* In6Al2Sb3P3As2 (space group Cm): r2SCAN In3AlP3As–In3AlSb3As mixing energy (Amm2 endmembers as reference) 46.74 meV atom⁻¹